- GaN, Li interstitial defect paired with a B dopant on a Ga site, charge +1, Cs symmetry, local vibrational mode: the highest of 9: DFT-r2SCAN fractional contribution of the defect's boron atom to the kinetic energy of the mode 0.63, modal KE fraction (N neighbour, 1.58 Å from defect B) 0.15, modal KE fraction (N neighbour, 1.79 Å from defect B) 0.06, fractional contribution of the defect's lithium atom to the kinetic energy of the mode 0.03, modal KE fraction (N neighbour, 1.69 Å from defect B) 0.03, modal KE fraction (N neighbour, 1.67 Å from defect B) 0.03